When NaLi₂MgF₅ (Cmcm, no. 63) is calculated with r2SCAN, the average volume per atom is 10.0 A^3/atom. We ran r2SCAN on CrCoSb₂ (P-3m1, no. 164) and found that its net magnetization is 0.87 μB per atom. We ran r2SCAN on V₄InAlC₂ (P-6m2, no. 187) and found that its bulk modulus B_0 is 174 GPa. We ran r²SCAN+U on chromium oxytrifluoride (CrOF₃) (Cm, no. 8) and found that its ΔE_f is -2.10 eV/atom. We ran HSE06 on BaYCuS₃ (Cmcm, no. 63) and found that its computed energy band gap is 2.15 eV. When LaPt₂In (P6₃/mmc, no. 194) is calculated with r2SCAN, the calculated density is 12.13 g/cm^3, the energy relative to the most stable decomposition products is 4 meV/atom, the cohesion energy is 5.45 eV/atom and the D(E_F) is 0.49 per eV per atom. We ran r2SCAN on Rb₂PdBrF₃ (Amm2, no. 38) and found that its ΔE_f is -2.12 eV/atom. We ran the RPA on the volume (on PBEsol's orbitals) on NaRhSnO₄ (Imma, no. 74) and found that its V_0 (RPA) is 12.67 A^3/atom. We ran HSE06 on Cs₂TlTaS₄ (P2₁2₁2, no. 18) and found that its computed smallest valence-to-conduction band separation at the same k-point is 3.59 eV. When KNaAg2(CO3)2 (P1) is calculated with r2SCAN, the ΔE_f is -1.36 eV/atom. We ran r2SCAN on KLi₄Eu₂P₄ (Immm, no. 71) and found that its computed energy band gap is 0.00 eV. We ran HSE06+D3 on KPbIF₂ (I4mm, no. 107) and found that its ΔE_f is -2.15 eV/atom.